Computed values

Task: estimate the RPBE on r²SCAN+rVV10 geometries result for a shorted capacitor of polar (Pca21) Hf0.5Zr0.5O2 (001) between Ti-ended TiN(111) electrodes (8 cation planes thick, ordered alloy, rock-salt TiN strained to fit the film, abrupt single-domain model, polarization counted from cubic fluorite, with W in place of the metal of the electrode's first plane at its top interface, at the top electrode) (remark: the same calculation in r2SCAN+rVV10 missed its lab check; includes any change in the interface's bonding).
Answer: change in the electron barrier on polarization switching (pointing away from the electrode minus toward it) -0.27 eV

Q: What does r²SCAN on HSE06 geometries give for a W dopant on a Hf site (W_Hf) in ferroelectric orthorhombic HfO2 (charge -1, spin 3/2, about C1 symmetry, nucleus: O with 3 Hf at 2.03 to 2.12 Å, 2.79 Å from the atom with the most spin) (remark: the electron may be partly the host's own)?
A: The quadrupole coupling eQVzz/h of ¹⁷O is 0.84 MHz and the net spin on the atom (in its Voronoi cell) is 0.042 electrons.